Computed values

[r²SCAN-D4//ωB97X-D3(BJ)] gas-phase dissociative electron attachment e⁻ + Mg(OH)(OiPr) → Mg(OiPr) + OH⁻ (remark: not checked against measurements): 0 K thermochemical limit for the reaction = 2.81 eV
[ωB97M-V//ωB97X-D3(BJ)] the gas-phase ion-pair formation e⁻ + AlH2Et → AlH2⁻ + C2H5⁺ + e⁻ (remark: not checked against measurements): 0 K thermochemical limit for the reaction = 10.21 eV
[B2GP-PLYP-D3(BJ)//ωB97X-D3(BJ)] gas-phase dissociative electron attachment e⁻ + Ni(MeCp) → Ni + MeCp⁻ (remark: not checked against measurements): 0 K thermochemical limit for the reaction = 1.10 eV
[r²SCAN-D4//ωB97X-D3(BJ)] gas-phase ion-pair formation e⁻ + GeF4(thf) → GeF4⁻ + THF⁺ + e⁻, thf: tetrahydrofuran (remark: not checked against measurements): 0 K thermochemical limit for the reaction = 8.00 eV
[CCSD(T)//ωB97X-D3(BJ)] dissociative ionization of gas-phase (SiH3)2O by electron impact to give SiH2(OSiH3)⁺ + H + 2e⁻ (remark: not checked against measurements): 0 K thermochemical limit for the reaction = 11.00 eV
[ωB97M-V//ωB97X-D3(BJ)] dissociative attachment of a free electron to VOF3 (gas phase, products VOF2⁻ and F) (remark: not checked against measurements; unsure, as CCSD(T) disagrees): 0 K thermochemical limit for the reaction = 2.48 eV
[r²SCAN-D4//ωB97X-D3(BJ)] gas-phase dissociative ionization e⁻ + SiHMe → SiMe + H⁺ + 2 e⁻ (remark: not checked against measurements): 0 K thermochemical limit for the reaction = 16.68 eV
[ωB97M-V//ωB97X-D3(BJ)] gas-phase dissociative electron attachment e⁻ + SiMe2(NCO) → SiMe(NCO) + CH3⁻ (remark: not checked against measurements): 0 K thermochemical limit for the reaction = 2.25 eV
[B2GP-PLYP-D3(BJ)//ωB97X-D3(BJ)] dissociative ionization of gas-phase MoCl(NH2) by electron impact to give Mo(NH2)⁺ + Cl + 2e⁻ (remark: not checked against measurements): 0 K thermochemical limit for the reaction = 11.22 eV
[CCSD(T)//ωB97X-D3(BJ)] the gas-phase dissociative ionization e⁻ + COBr → CBr⁺ + O + 2 e⁻ (remark: not checked against measurements): 0 K thermochemical limit for the reaction = 16.14 eV
[PBE0-D3(BJ)//ωB97X-D3(BJ)] gas-phase dissociative electron attachment e⁻ + ZrCp → Zr + Cp⁻ (remark: not checked against measurements; a ground state's spin is unsure; an atom's spin-orbit lowering may be too small): 0 K thermochemical limit for the reaction = 2.71 eV
[CCSD(T)//ωB97X-D3(BJ)] the gas-phase dissociative electron attachment e⁻ + Ta(OH)3 → Ta(OH)2 + OH⁻ (remark: not checked against measurements; a ground state's spin is unsure): 0 K thermochemical limit for the reaction = 3.49 eV